DFT results

CdZn<sub>4</sub>Se<sub>4</sub>Te (Imm2), P = 1 GPa by hybrid DFT (HSE06) => unit-cell parameter a 4.115 Å, b-axis lattice constant 4.134 Å, unit cell dimension c 29.31 Å, density 5.446 g/cm^3, average nearest-neighbour interatomic distance 2.502 Å, minimum first-shell distance around Se 2.470 Å